Simulation summary

With PET-OMat-S+D3(BJ) (machine-learned potential), we obtain for monoclinic MgZnO2 (Cm) (-1.5% (001) biaxial strain) a cell volume per atom of 11.8 Å³/atom.